Formula	Symmetry	System	Functional	N(E) within ~0.4 eV of EF [states/eV per atom]
YScCu2Ga2	P-3m1	Ti substituting for Sc, 1 in 6	DFT-PBEsol	0.594